Simulation summary

## Gd2CuAuPb2 [P3m1, trigonal], (10-12) surface
DFT (r2SCAN) results
remark: on the Cu side of (10−12), nearest to Cu
final-state energy for CH4 dissociation onto adjacent sites (r2SCAN): -1.08 eV

## LaIrGe2 [Immm, orthorhombic], (103) surface
DFT (r2SCAN) results
remark: on (103), nearest to Ir and La
final-state energy for CH4 dissociation onto adjacent sites (r2SCAN): 0.51 eV

## Th3Pd4Cu4 [Immm, orthorhombic], (011) surface
DFT (r2SCAN) results
remark: on (011), nearest to Pd and Th
final-state energy for CH4 dissociation onto adjacent sites (r2SCAN): -0.31 eV

## Heusler Rh2CuSn [Fm-3m, cubic], (110) surface
DFT (r2SCAN) results
remark: on (110), nearest to Rh
final-state energy for CH4 dissociation onto adjacent sites (r2SCAN): 0.08 eV

## Nd2Ni4GeP3 [P4mm], (103) surface
DFT (r2SCAN) results
remark: on the second side of (103), nearest to Ni
final-state energy for CH4 dissociation onto adjacent sites (r2SCAN): 0.76 eV

## TmCuPb [F-43m, cubic], (100) surface
DFT (r2SCAN) results
remark: on (100), nearest to Cu
final-state energy for CH4 dissociation onto adjacent sites (r2SCAN): -0.48 eV

## DyNi2Sb2 [P4/nmm], (101) surface
DFT (r2SCAN) results
remark: on (101), nearest to Ni
final-state energy for CH4 dissociation onto adjacent sites (r2SCAN): -0.62 eV

## LaPt [Cmcm, orthorhombic], (010) surface
DFT (r2SCAN) results
remark: on (010), nearest to La and Pt
final-state energy for CH4 dissociation onto adjacent sites (r2SCAN): -0.02 eV

## ThRhP [P-6m2], (10-11) surface
DFT (r2SCAN) results
remark: on the Rh side of (10−11), nearest to Rh
final-state energy for CH4 dissociation onto adjacent sites (r2SCAN): -0.49 eV

## HoAgPb [P63mc], (10-12) surface
DFT (r2SCAN) results
remark: on the Ag side of (10−12), nearest to Ag and Ho
final-state energy for CH4 dissociation onto adjacent sites (r2SCAN): -0.16 eV

## ThIrP [I4_1md, tetragonal], (112) surface
DFT (r2SCAN) results
remark: on the Ir side of (112), nearest to Ir
final-state energy for CH4 dissociation onto adjacent sites (r2SCAN): -0.56 eV

## RhCu6Au [Cmcm, orthorhombic], (021) surface
DFT (r2SCAN) results
final-state energy for CH4 dissociation onto adjacent sites (r2SCAN): 0.01 eV
r2SCAN E_ads(CH4, molecular): -0.15 eV